HSE06 hybrid DFT predicts that LaAu2Ge2 (I4/mmm, tetragonal) has a volume of 20.8 Å³ per atom.